DFT results

We ran HSE06 on double perovskite La2MgSnO6 and found that its calculated E_g (direct) is 6.12 eV and its calculated E_gap with SO coupling is 5.87 eV.
We ran r²SCAN on Mg2Ni3Pt [R-3m] and found that its formation energy is -0.35 eV per atom.
When TmPt4 [Imma] is calculated with r²SCAN, the modulus of rigidity (G) is 59 GPa and the Young's modulus is 160 GPa.
When rhombohedral CaUO4 is calculated with r2SCAN+rVV10, the formation energy is -3.52 eV per atom. As measured, CaUO4 (R-3m) has a formation enthalpy of -478.4 kcal/mol (298 K).
We ran r²SCAN on the (1 0 0) surface plane of tetragonal lutetium iridium boride (LuIr4B4) [#142] and found that its adsorption energy of intact CH4 (r²SCAN) is -0.44 eV.
We ran r2SCAN+rVV10 on monoclinic cesium zinc vanadium selenide (Cs3ZnVSe5) [#12] and found that its ρ_calc is 4.33 g/cc, its E_hull (compound itself excluded from the hull) is 24 meV atom⁻¹ and its cohesion energy is 3.45 eV per atom.
When cubic SnTe3O8 [#206] is calculated with HSE06 with spin-orbit coupling where it matters, over all directions, the CBM effective mass is 0.78 m_0.
We ran r2SCAN+rVV10 on cubic magnesium palladium telluride (MgPdTe) [#216] and found that its net magnetic moment μ is 0.00 Bohr magnetons per atom.